DFT results

1. ZnBi2Te4 in R-3m: rev-vdW-DF2 formation energy per atom -0.21 eV atom⁻¹
2. SnCuPF in P4/mmm, Ag substituting for Cu, 25% Ag: AM05 electronic density of states near the Fermi level (within about 0.4 eV) 0.156 states/eV per atom
3. Pt3 S1 Se5 in P3m1, no. 156, neutral antisite sulfur on the platinum sublattice (SPt) (site 1 of 3), relative to the pure elements, supercell of 36 atoms: PBE+D3(BJ) E_form 1.95 eV
4. ordered WGe0.5Si1.5 in P4mm, no. 99, (110) surface, 9.2 Å thick layer: GGA-PBE E_surf 2.04 J/m²